PBEsol on r²SCAN+rVV10 geometries gives an anatase TiO2 supercell of 16 formula units containing 2 W substituted for Ti and 1 Ti vacancy (most stable configuration found, fully relaxed cell, C2 symmetry, ideal anatase axes with a ≤ b) (remark: not checked against measurements) a mean Born effective charge Z*_aa of O of -3.07 e, a ⟨Z*_bb⟩ of O of -3.07 e and a Born effective charge along c averaged over all O ions of -2.66 e.
PBEsol on r²SCAN+rVV10 geometries predicts that a superlattice of alternating rutile TiO2 and ZrO2 layers in the (101) orientation (alternating 3 and 1 cation planes, zero stress, space group P21/c, ideal rutile axes) (remark: not checked against measurements; the rutile cell can't hold a distortion that may lower it) has a mean Born effective charge Z*_aa of O of -2.95 e, a ⟨Z*_bb⟩ of O of -3.05 e and a Born effective charge along c averaged over all O ions of -3.58 e.
PBEsol on r²SCAN+rVV10 geometries predicts that (La, Sc) co-doped Ruddlesden-Popper Sr5Ti4O13 (1 La on Sr sites and 1 Sc on Ti sites per 2 formula units) (lowest-energy arrangement found, stress-free, in P1, axes from the undistorted RP structure with a ≤ b) (remark: not checked against measurements) has a mean Born effective charge Z*_aa of O of -3.03 e, a ⟨Z*_bb⟩ of O of -3.05 e and a Born effective charge along c averaged over all O ions of -2.91 e.
PBEsol on r²SCAN+rVV10 geometries gives an anatase-phase TiO2/SnO2 superlattice with (100) interfaces (2 and 2 cation planes in turn, stress-free, space group Pmna, the ideal anatase cell's axes) (remark: not checked against measurements) a mean Born effective charge Z*_aa of O of -2.52 e, a ⟨Z*_bb⟩ of O of -2.50 e and a Born effective charge along c averaged over all O ions of -2.39 e.